Pd12In3Sn (space group P4/mmm), Ge substituting for In (site 1 of 2), 1 in 6 | DFT (r2SCAN) | DOS near EF (about ±0.4 eV) 0.639 states/eV per atom